Relaxed structures from a DFT study of the In vacancy at the In core of the perfect 60° dislocation in InP (F-43m)

They can include metastable forms and reference structures, such as a clean host or a free molecule. Learned potentials proposed many of the starting structures, and made any amorphous part.

The defect in the dipole's cell (In287P288, net moment 1 μB), relaxed in r2SCAN:
575
Lattice="19.6787 -20.5315 -0.9592 23.5939 20.5315 0.4259 0 0 16.707" pbc="T T T"
P 25.821 -0.434 -0.316
In 28.17 0.514 -0.291
P 23.954 -3.827 -0.064
In 19.055 -2.975 -0.068
In 26.364 -2.95 -0.055
P 16.713 -3.886 0.039
P 21.725 -7.245 0.123
P 29.091 -7.17 0.133
In 24.131 -6.387 0.089
P 31.565 -3.555 0.084
P 21.509 -17.532 0.212
In 23.97 -16.653 0.204
P 24.136 -14.084 0.223
In 26.583 -13.248 0.229
P 26.644 -10.658 0.19
In 21.784 -9.806 0.199
In 29.077 -9.788 0.216
In 16.904 -6.426 0.206
In 31.512 -6.209 0.193
P 11.42 -0.634 0.239
In 16.798 -16.677 0.273
P 16.946 -14.124 0.338
In 19.344 -13.236 0.262
P 19.383 -10.68 0.26
In 14.604 -9.869 0.396
P 14.547 -7.336 0.407
In 34.156 -2.933 0.405
P 12.224 -10.754 0.533
In 12.063 -3.087 0.452
In 9.827 -6.622 0.642
P 42.123 -0.465 0.589
P 34.925 -0.423 0.643
In 37.453 0.444 0.604
P 7.412 -7.34 0.768
P 9.804 -4.133 0.801
P 37.981 2.961 0.772
In 5.356 -2.936 0.931
In 33.309 3.938 0.875
In 35.808 7.252 0.884
P 33.393 6.47 0.997
P 6.035 -0.449 1.141
In 1.308 0.467 1.108
P 31.072 2.758 1.085
In 31.016 10.675 1.109
In 8.57 0.384 1.163
P 9.21 2.9 1.193
In 28.671 7.33 1.192
P 28.622 9.858 1.215
In 11.794 3.609 1.277
P 11.771 6.258 1.254
P 26.311 6.425 1.307
In 14.187 7.212 1.319
P 14.207 9.83 1.255
P 21.486 9.812 1.341
In 16.644 10.672 1.323
In 23.884 10.691 1.308
P 23.951 13.248 1.345
P 16.725 13.258 1.324
In 26.347 14.144 1.298
P 16.857 2.955 1.443
In 26.458 3.878 1.361
P 19.114 6.389 1.381
In 21.519 7.25 1.37
In 19.172 14.091 1.366
P 19.397 16.656 1.435
P 26.544 16.695 1.394
In 21.856 17.544 1.438
P 14.925 -0.557 1.469
P 24.112 2.964 1.474
In 19.265 3.823 1.473
In 17.267 0.403 1.631
P 22.18 -0.454 1.726
P 29.718 -0.069 1.718
In 24.549 0.434 1.723
P 20.292 -3.843 2.039
In 22.675 -2.979 1.998
P 27.754 -3.685 2.058
In 15.503 -3.008 2.108
In 30.19 -2.654 2.086
P 25.412 -7.193 2.187
In 20.493 -6.394 2.203
In 27.838 -6.294 2.201
In 20.351 -16.653 2.305
P 20.526 -14.093 2.345
In 22.945 -13.215 2.311
P 30.277 -10.715 2.314
P 23.007 -10.645 2.287
In 25.43 -9.78 2.27
P 18.114 -7.273 2.294
P 32.729 -7.153 2.3
P 17.925 -17.568 2.35
In 15.797 -13.233 2.433
In 18.188 -9.82 2.351
In 35.201 -6.388 2.449
P 15.804 -10.697 2.473
In 13.36 -6.488 2.508
P 13.224 -3.967 2.517
P 35.38 -3.804 2.499
In 11.042 -9.927 2.636
In 37.898 -2.997 2.564
P 11.014 -7.417 2.709
P 38.524 -0.479 2.699
In 40.993 0.435 2.679
In 34.37 0.782 2.763
In 6.287 -6.447 2.873
In 8.775 -3.179 2.917
In 36.927 3.934 2.868
P 6.373 -3.912 3
P 34.484 3.243 3.006
P 36.997 6.453 2.963
In 29.975 3.895 3.083
In 32.234 7.336 3.095
P 2.439 -0.43 3.19
In 4.912 0.463 3.224
P 5.474 2.995 3.249
P 29.879 6.44 3.23
P 32.215 9.853 3.174
P 9.521 -0.735 3.283
In 7.987 3.8 3.276
P 8.103 6.387 3.28
In 10.568 7.193 3.329
In 27.448 10.716 3.312
In 13.004 10.752 3.328
In 13.559 0.257 3.432
P 13.137 2.841 3.388
P 15.45 6.371 3.423
In 25.114 7.279 3.397
P 17.861 9.811 3.417
P 25.067 9.83 3.39
In 20.282 10.664 3.431
P 27.483 13.255 3.374
In 22.781 14.111 3.442
P 27.644 3.026 3.461
In 15.554 3.782 3.499
In 22.9 3.843 3.546
P 22.734 6.398 3.462
In 17.874 7.233 3.46
P 20.364 13.231 3.451
P 23.007 16.669 3.518
In 25.43 17.585 3.494
P 20.519 2.97 3.58
In 28.195 0.526 3.67
P 18.551 -0.454 3.762
P 25.845 -0.431 3.82
In 20.925 0.428 3.776
P 23.959 -3.823 4.109
In 19.059 -2.97 4.107
In 26.371 -2.949 4.111
P 16.717 -3.878 4.215
P 31.57 -3.539 4.249
P 21.726 -7.243 4.296
P 29.095 -7.165 4.306
In 24.132 -6.385 4.262
P 21.509 -17.532 4.386
In 16.792 -16.676 4.443
In 23.97 -16.653 4.378
P 24.137 -14.084 4.398
In 19.342 -13.235 4.436
In 26.584 -13.247 4.402
P 19.383 -10.678 4.434
P 26.646 -10.656 4.364
In 21.783 -9.804 4.372
In 29.079 -9.784 4.386
In 16.911 -6.416 4.382
In 31.517 -6.199 4.357
P 11.42 -0.636 4.411
P 16.943 -14.123 4.511
In 14.623 -9.846 4.575
P 14.555 -7.318 4.584
In 12.064 -3.089 4.627
In 34.162 -2.911 4.575
P 12.244 -10.711 4.712
In 9.827 -6.624 4.816
P 42.124 -0.465 4.755
In 37.447 0.442 4.809
P 7.413 -7.345 4.94
P 34.912 -0.406 4.878
P 37.974 2.962 4.942
P 9.804 -4.135 4.976
In 5.357 -2.936 5.108
In 35.85 7.306 5.074
In 33.403 4.076 5.184
P 33.434 6.578 5.181
P 6.035 -0.449 5.316
In 8.57 0.385 5.34
In 1.31 0.466 5.279
P 31.068 3.177 5.27
In 28.679 7.305 5.32
In 31.017 10.669 5.277
P 9.21 2.901 5.369
P 11.772 6.259 5.43
P 14.207 9.83 5.431
P 28.628 9.839 5.373
In 11.795 3.61 5.454
In 26.454 3.884 5.537
P 26.312 6.426 5.483
In 14.188 7.212 5.495
In 21.52 7.25 5.548
P 21.486 9.813 5.519
In 16.644 10.673 5.499
In 23.884 10.691 5.484
P 23.952 13.248 5.522
P 16.725 13.259 5.5
In 19.172 14.091 5.541
In 26.348 14.146 5.475
P 14.925 -0.554 5.644
P 16.857 2.957 5.619
P 24.112 2.966 5.647
In 19.265 3.825 5.649
P 19.115 6.39 5.558
P 19.397 16.656 5.606
P 26.544 16.696 5.571
In 21.857 17.544 5.613
In 17.268 0.405 5.807
P 22.193 -0.451 5.891
P 29.315 -0.416 5.891
In 24.566 0.439 5.867
P 20.295 -3.84 6.214
P 27.69 -3.792 6.239
In 22.678 -2.978 6.172
In 15.505 -3.003 6.285
In 30.13 -2.874 6.293
In 31.383 0.881 6.273
In 25.415 -9.809 6.446
P 25.379 -7.235 6.363
In 20.497 -6.391 6.378
In 27.801 -6.366 6.381
P 17.922 -17.567 6.521
In 20.347 -16.657 6.477
P 20.52 -14.099 6.519
In 22.938 -13.227 6.486
P 22.993 -10.661 6.463
P 30.276 -10.714 6.488
In 18.194 -9.816 6.528
P 18.118 -7.269 6.469
P 32.727 -7.15 6.471
In 15.807 -13.228 6.614
P 15.812 -10.692 6.65
In 35.199 -6.384 6.623
In 13.365 -6.478 6.686
P 13.225 -3.958 6.696
P 35.382 -3.8 6.668
In 37.9 -3.002 6.739
In 11.05 -9.907 6.818
In 41.006 0.435 6.848
P 11.018 -7.401 6.889
P 38.547 -0.491 6.871
In 6.289 -6.449 7.047
In 8.777 -3.178 7.093
In 34.005 0.703 7.051
In 36.95 3.931 7.058
P 37.014 6.454 7.144
P 6.375 -3.913 7.175
P 34.562 3.17 7.21
In 32.253 7.379 7.29
P 2.439 -0.43 7.364
In 4.911 0.463 7.399
P 5.473 2.995 7.424
In 29.903 4.058 7.363
P 29.864 6.562 7.431
P 32.22 9.889 7.357
P 9.525 -0.734 7.459
In 7.986 3.8 7.452
P 8.102 6.388 7.455
In 10.567 7.194 7.504
In 27.455 10.707 7.474
In 13.003 10.754 7.502
P 27.487 13.249 7.545
In 13.561 0.259 7.609
P 13.137 2.842 7.565
P 27.639 3.01 7.638
P 15.45 6.371 7.6
P 22.737 6.397 7.638
In 17.874 7.233 7.637
In 25.117 7.281 7.574
P 17.862 9.811 7.593
P 25.07 9.831 7.566
In 20.283 10.665 7.608
P 20.364 13.232 7.627
In 22.781 14.111 7.618
In 15.555 3.783 7.676
In 22.899 3.841 7.723
P 23.007 16.669 7.694
In 25.431 17.585 7.671
P 20.519 2.969 7.756
P 18.556 -0.453 7.936
In 20.933 0.427 7.945
In 28.072 0.497 7.942
P 25.757 -0.47 8.012
P 23.94 -3.843 8.288
In 19.06 -2.97 8.283
In 26.351 -2.985 8.291
In 24.121 -6.403 8.441
P 16.718 -3.876 8.391
P 31.577 -3.565 8.444
P 26.642 -10.666 8.542
P 21.716 -7.252 8.474
P 29.091 -7.185 8.486
In 31.518 -6.221 8.542
P 21.508 -17.533 8.56
In 16.807 -16.677 8.625
In 23.969 -16.656 8.554
P 24.134 -14.088 8.574
In 26.582 -13.254 8.579
In 19.345 -13.237 8.615
P 19.381 -10.682 8.612
In 21.78 -9.812 8.551
In 29.078 -9.798 8.566
In 16.913 -6.414 8.558
P 11.421 -0.63 8.591
P 16.95 -14.124 8.691
In 14.626 -9.844 8.751
P 14.557 -7.315 8.761
In 12.065 -3.083 8.806
In 34.196 -2.899 8.758
P 12.248 -10.709 8.89
P 42.13 -0.464 8.929
In 9.829 -6.615 8.996
P 35.008 -0.425 9.049
In 37.469 0.439 8.974
P 7.413 -7.331 9.121
P 38.002 2.957 9.127
P 9.805 -4.128 9.155
In 35.856 7.308 9.248
In 5.357 -2.938 9.283
In 33.438 4.074 9.316
P 31.082 3.195 9.441
P 33.44 6.578 9.362
P 6.034 -0.45 9.493
In 8.569 0.384 9.516
In 1.312 0.465 9.455
P 9.209 2.9 9.545
In 28.656 7.355 9.535
In 31.017 10.685 9.463
In 11.793 3.609 9.63
P 11.77 6.258 9.605
P 14.205 9.83 9.606
P 28.62 9.878 9.564
In 26.352 14.138 9.649
In 26.446 3.877 9.72
P 19.116 6.39 9.735
P 26.31 6.422 9.661
In 14.186 7.212 9.671
In 21.522 7.25 9.724
P 21.488 9.813 9.695
In 16.643 10.673 9.674
In 23.887 10.692 9.662
P 23.953 13.249 9.699
P 16.724 13.259 9.673
In 19.172 14.091 9.718
P 26.545 16.691 9.747
P 14.931 -0.552 9.822
P 16.86 2.957 9.797
P 24.105 2.961 9.827
In 19.268 3.824 9.827
P 19.398 16.656 9.783
In 21.857 17.545 9.789
In 17.275 0.406 9.984
P 22.165 -0.461 10.077
P 29.316 -0.414 10.078
In 24.529 0.429 10.07
P 20.287 -3.847 10.393
P 27.682 -3.799 10.419
In 22.669 -2.986 10.352
In 31.418 0.863 10.37
P 25.376 -7.24 10.542
In 15.507 -3.002 10.462
In 30.12 -2.885 10.467
P 22.992 -10.663 10.641
In 25.414 -9.814 10.624
P 18.113 -7.273 10.647
In 20.492 -6.397 10.557
In 27.798 -6.375 10.558
P 17.936 -17.569 10.703
In 20.355 -16.657 10.657
P 20.522 -14.099 10.698
In 22.94 -13.229 10.665
P 30.275 -10.721 10.668
In 18.192 -9.819 10.705
P 32.729 -7.161 10.654
In 15.805 -13.232 10.79
P 15.81 -10.695 10.827
In 35.201 -6.394 10.801
P 35.392 -3.817 10.85
In 13.367 -6.478 10.863
P 13.227 -3.958 10.873
In 37.906 -2.997 10.917
In 11.051 -9.907 10.994
P 38.573 -0.491 11.045
In 41.019 0.434 11.029
P 11.02 -7.4 11.066
In 6.287 -6.446 11.229
In 34.042 0.674 11.173
In 36.943 3.922 11.227
In 8.775 -3.177 11.272
P 37.013 6.447 11.318
P 6.373 -3.91 11.355
P 34.554 3.157 11.368
P 2.436 -0.43 11.543
In 32.255 7.376 11.468
P 32.221 9.888 11.535
P 9.522 -0.734 11.637
In 4.909 0.461 11.576
P 5.471 2.993 11.602
In 7.984 3.797 11.629
In 29.911 4.051 11.554
P 8.101 6.383 11.633
P 29.865 6.559 11.609
P 13.136 2.842 11.741
In 10.566 7.188 11.682
P 25.069 9.83 11.745
In 13.003 10.746 11.681
In 27.45 10.714 11.673
P 27.485 13.254 11.731
In 13.561 0.258 11.785
P 27.642 3.011 11.814
P 15.449 6.372 11.776
P 22.736 6.396 11.817
In 17.874 7.234 11.813
In 25.115 7.28 11.754
P 17.86 9.812 11.769
In 20.282 10.666 11.784
P 20.363 13.233 11.804
In 22.781 14.113 11.795
In 25.431 17.584 11.846
P 20.52 2.968 11.936
In 15.554 3.783 11.853
In 22.902 3.84 11.907
P 23.005 16.671 11.871
P 18.554 -0.454 12.119
In 20.93 0.426 12.138
In 28.081 0.502 12.141
P 25.763 -0.467 12.193
P 23.938 -3.843 12.466
In 19.059 -2.972 12.462
In 26.348 -2.984 12.473
In 24.12 -6.403 12.618
P 16.717 -3.879 12.569
P 31.576 -3.566 12.614
P 21.51 -17.534 12.742
In 23.97 -16.657 12.734
P 26.642 -10.667 12.72
In 21.779 -9.813 12.728
In 29.077 -9.799 12.744
P 21.714 -7.253 12.652
P 29.091 -7.185 12.664
In 16.912 -6.416 12.736
In 31.517 -6.221 12.719
In 16.806 -16.678 12.798
P 24.135 -14.089 12.753
In 26.582 -13.254 12.757
In 19.343 -13.238 12.792
P 19.379 -10.683 12.791
P 11.42 -0.633 12.765
P 16.947 -14.125 12.868
In 14.625 -9.847 12.926
P 14.556 -7.318 12.938
In 34.198 -2.903 12.928
In 12.064 -3.086 12.983
P 12.246 -10.713 13.065
P 42.128 -0.464 13.118
In 37.476 0.434 13.133
In 9.828 -6.62 13.173
P 35.021 -0.435 13.2
P 7.413 -7.339 13.3
P 9.805 -4.132 13.332
P 38.002 2.954 13.298
In 35.852 7.303 13.418
In 5.355 -2.936 13.463
In 33.428 4.06 13.47
P 33.439 6.567 13.537
In 1.311 0.465 13.638
P 31.067 3.214 13.641
In 31.016 10.676 13.642
P 6.032 -0.448 13.671
In 8.568 0.384 13.695
P 9.208 2.9 13.724
In 28.668 7.32 13.73
P 28.625 9.852 13.749
In 11.793 3.608 13.808
P 11.77 6.258 13.785
P 26.309 6.422 13.839
In 14.186 7.211 13.849
P 14.206 9.829 13.786
In 23.884 10.692 13.839
In 26.347 14.146 13.83
In 26.463 3.88 13.907
P 19.114 6.39 13.911
In 21.519 7.25 13.902
P 21.485 9.813 13.872
In 16.644 10.672 13.853
P 23.95 13.25 13.876
P 16.724 13.257 13.855
In 19.171 14.092 13.896
P 26.542 16.697 13.925
P 14.925 -0.556 13.999
P 16.857 2.955 13.973
P 24.117 2.964 14.006
In 19.265 3.823 14.004
P 19.397 16.656 13.964
In 21.857 17.546 13.968
In 17.267 0.403 14.162
P 22.19 -0.452 14.263
P 29.3 -0.408 14.277
In 24.563 0.437 14.266
In 22.674 -2.979 14.532
In 31.394 0.875 14.55
P 20.292 -3.844 14.571
P 27.685 -3.792 14.596
In 15.504 -3.007 14.639
In 30.123 -2.868 14.633
P 25.377 -7.236 14.718
In 20.495 -6.394 14.736
In 27.797 -6.366 14.731
In 20.349 -16.658 14.836
In 22.939 -13.228 14.841
P 22.992 -10.662 14.818
P 30.275 -10.715 14.848
In 25.414 -9.81 14.8
P 18.115 -7.273 14.826
P 32.727 -7.153 14.835
P 17.925 -17.568 14.883
P 20.521 -14.1 14.876
In 18.191 -9.819 14.884
In 15.801 -13.233 14.967
P 15.807 -10.697 15.004
In 13.363 -6.484 15.04
In 35.2 -6.389 14.98
P 13.224 -3.963 15.05
P 35.384 -3.807 15.034
In 37.9 -3.002 15.097
In 11.047 -9.918 15.17
P 11.017 -7.41 15.243
P 38.546 -0.49 15.229
In 41.006 0.435 15.214
In 34.014 0.682 15.278
In 6.286 -6.447 15.405
In 8.775 -3.179 15.449
In 36.945 3.925 15.393
P 6.373 -3.912 15.531
P 34.562 3.143 15.519
P 37.007 6.446 15.492
In 32.246 7.359 15.644
P 2.437 -0.429 15.724
P 32.218 9.872 15.714
P 9.524 -0.735 15.814
In 4.91 0.463 15.756
P 5.473 2.995 15.781
In 7.986 3.8 15.808
In 29.967 3.985 15.847
P 8.101 6.387 15.812
P 29.872 6.51 15.807
In 27.45 10.712 15.845
P 13.136 2.84 15.918
In 10.567 7.193 15.861
In 25.114 7.28 15.932
P 17.861 9.811 15.947
P 25.067 9.83 15.92
In 13.003 10.751 15.859
P 27.484 13.253 15.905
In 13.559 0.257 15.962
P 27.651 3.007 15.991
In 15.553 3.782 16.03
P 15.45 6.371 15.954
P 22.735 6.395 15.992
In 17.873 7.233 15.991
In 20.282 10.665 15.961
P 20.363 13.233 15.981
In 22.78 14.112 15.972
P 23.006 16.67 16.049
In 25.429 17.587 16.025
P 20.519 2.968 16.111
In 22.901 3.839 16.081
P 18.551 -0.457 16.294
In 20.926 0.426 16.31
